First-principles data

[PBEsol on r²SCAN geometries] Al3Ru2 [#139], dissolved Ir, rich limits set by the pure elements or spontaneous vacancies, ignoring other compounds (remark: the same calculation in r2SCAN missed its lab check): activation energy for Ru-vacancy-mediated diffusion at equilibrium under Ru-rich conditions, referenced to the most stable site = 5.85 eV, equilibrium activation energy for diffusion by the Ru vacancy mechanism, relative to its most stable site (Al-rich limit) = 4.17 eV
[optB86b-vdW on r²SCAN geometries] RuSi [Pm-3m], dissolved Ge, rich limits set by the pure elements or spontaneous vacancies, ignoring other compounds (remark: the same calculation in r2SCAN missed its lab check; may not be converged with the cell's size; this route is in doubt): activation energy for Ru-vacancy-mediated diffusion at equilibrium under Ru-rich conditions, referenced to the most stable site = 7.77 eV, equilibrium activation energy for diffusion by the Ru vacancy mechanism, relative to its most stable site (Si-rich limit) = 5.96 eV
[RPBE on r²SCAN geometries] TiRu [#221], dissolved K, rich limits set by the pure elements or spontaneous vacancies, ignoring other compounds (remark: the same calculation in r2SCAN missed its lab check): activation energy for Ru-vacancy-mediated diffusion at equilibrium under Ru-rich conditions, referenced to the most stable site = 8.16 eV, equilibrium activation energy for diffusion by the Ru vacancy mechanism, relative to its most stable site (Ti-rich limit) = 4.34 eV